Calculated properties

wolframite-type ScNbO4 (space group P2/c), K substituting for Sc, 1 in 8
functional: DFT-PBEsol
total spin moment per cell: 2 μ_B
largest atomic spin magnetic moment: 0.433 μ_B